Q: What does PBEsol give for a sheet of Pd2Pt2Te3SeS4?
A: The E$_{mix}$ (reference: PdPtSe$_{2}$S$_{2}$ and PdPtTe$_{2}$S$_{2}$ sheets of the same type) is -1.878 meV per atom.